Computed values

Calculations on AlCrO2Cl2 (space group Pmm2, #25) with r2SCAN+U+rVV10 yield an effective hole mass for density of states calculations of 4.8 m_0, a valence-band effective DOS at 300 K of 2.6e+20 cm^-3 and an E(VB) − E(VB−1) in the spin channel of the valence-band maximum of 0.32 eV.
With r2SCAN+rVV10, we obtain for AcI2Br (space group Cmcm, #63) an effective hole mass for density of states calculations of 1.4 m_0, a valence-band effective DOS at 300 K of 4.3e+19 cm^-3 and a splitting of the top two valence bands of 0.09 eV.
With r2SCAN+U+rVV10, we obtain for HgVBr2 (space group P2/c, #13) an effective hole mass for density of states calculations of 1.7 m_0, a valence-band effective DOS at 300 K of 5.7e+19 cm^-3 and an E(VB) − E(VB−1) in the spin channel of the valence-band maximum of 0.10 eV.
Calculations on ScCl5 (space group P2/m, #10) with r2SCAN+rVV10 yield an effective hole mass for density of states calculations of 23 m_0, a valence-band effective DOS at 300 K of 2.7e+21 cm^-3 and a splitting of the top two valence bands of 0.00 eV.
Calculations on IrV2S6 (space group P-1, #2) with r2SCAN+rVV10 yield an effective hole mass for density of states calculations of 4.6 m_0, a valence-band effective DOS at 300 K of 2.5e+20 cm^-3 and an E(VB) − E(VB−1) in the spin channel of the valence-band maximum of 0.07 eV.
With r2SCAN+rVV10, we obtain for ordered AuI0.75Cl0.25 (space group Cmm2, #35) an effective hole mass for density of states calculations of 0.84 m_0, a valence-band effective DOS at 300 K of 1.9e+19 cm^-3 and a splitting of the top two valence bands of 0.26 eV.
With r2SCAN+rVV10, we obtain for Ca(SH)Cl (space group C2/m, #12) an effective hole mass for density of states calculations of 6.7 m_0, a valence-band effective DOS at 300 K of 4.3e+20 cm^-3 and a splitting of the top two valence bands of 0.43 eV.
Calculations on LaSbS2Br2 (space group P21/c) with r2SCAN+rVV10 yield an effective hole mass for density of states calculations of 4.1 m_0, a valence-band effective DOS at 300 K of 2.1e+20 cm^-3 and a splitting of the top two valence bands of 0.00 eV.
Calculations on SnGeS3 (space group P21/c) with r2SCAN+rVV10 yield an effective hole mass for density of states calculations of 0.87 m_0, a valence-band effective DOS at 300 K of 2e+19 cm^-3 and a splitting of the top two valence bands of 0.19 eV.
With r2SCAN+rVV10, we obtain for C7H7NO6Zn (space group C2/c, #15) an effective hole mass for density of states calculations of 13 m_0, a valence-band effective DOS at 300 K of 1.1e+21 cm^-3 and a splitting of the top two valence bands of 0.00 eV.
With r2SCAN+rVV10, we obtain for TaIrSe4 (space group Cm, #8) an effective hole mass for density of states calculations of 3.1 m_0, a valence-band effective DOS at 300 K of 1.4e+20 cm^-3 and a splitting of the top two valence bands of 0.10 eV.
With r2SCAN+rVV10, we obtain for LiClF (space group P-1, #2) an effective hole mass for density of states calculations of 16 m_0, a valence-band effective DOS at 300 K of 1.5e+21 cm^-3 and a splitting of the top two valence bands of 0.10 eV.